Simulation summary

Calculations on neutral antisite S on the Rh sublattice in Rh3Bi2S2 (rhodium bismuth sulfide) (I213, No. 199) (28-atom supercell) with DFT (PBEsol) yield a near-Fermi-level density of states (DOS, window half-width ≈ 0.4 eV) of 0.478 states/eV per atom.
Calculations on the (100) ordered Mg0.75Zn0.25O surface (Imm2, No. 44) (3.5 Å thin film) with DFT (r2SCAN) yield an electron affinity χ of 2.52 eV.
Calculations on the (001) surface of InGaTe3 (P21/c) (11.0 Å film) with DFT (PBEsol) yield a surface energy σ of 0.31 J/m2.
With hybrid DFT (HSE06), we obtain for a neutral Pt monovacancy (site 4 of 5) in MoFePt14 intermetallic (P4/mmm, No. 123) (32-atom supercell) a near-Fermi-level density of states (DOS, window half-width ≈ 0.4 eV) of 0.630 states/eV per atom, a spin polarization near the Fermi level of -15.60 %, a net spin magnetization integrated over the cell of 13.65 μB and a largest atomic spin magnetic moment of 3.851 μB.
Calculations on the (100) surface of AmOCl (P4/nmm) (5.9 Å film) with DFT (r2SCAN) (remark: doubtful) yield a near-Fermi-level density of states (DOS, window half-width ≈ 0.2 eV) of 0.655 states/eV per atom and a spin polarization near the Fermi level of 100 %.
Calculations on Hf4GeC2S (P-6m2) with DFT (r2SCAN) yield a near-Fermi-level density of states (DOS, window half-width ≈ 0.4 eV) of 0.288 states/eV per atom.
Calculations on CaCoSb2 (calcium cobalt antimonide) (P4/nmm, No. 129) with vdW-DF yield a near-Fermi-level density of states (DOS, window half-width ≈ 0.2 eV) of 0.493 states/eV per atom, a spin polarization near the Fermi level of 10.54 % and a largest atomic spin magnetic moment of 0.616 μB.
With SevenNet-l3i5 (machine-learned potential), we obtain for Pb incorporated on the Y sublattice in yttrium hexaboride (Pm-3m, No. 221) (1 out of 8) an energy of substitution of 4.20 eV.